Compound  Symmetry  Case  Method  Lattice thermal conductivity within one 100 nm grain (a) [W/(m K)]  Lattice thermal conductivity within one 100 nm grain (b) [W/(m K)]  Lattice thermal conductivity within one 100 nm grain (c) [W/(m K)]
NaSmCoWO$_{6}$  P2$_{1}$  T = 300 K  r²SCAN+U  2.6  2.8  2.1
K$_{2}$AgAuTe$_{2}$  P-6m2  T = 300 K  r²SCAN+rVV10  1.0  1.0  0.34
orthorhombic WNbBa2N5  Cmc2_1, #36  at T = 600 K  DFT-r2SCAN  3.1  0.86  0.97
PtSnSe  Pca2$_{1}$  T = 300 K  DFT-r2SCAN  4.9  4.1  5.5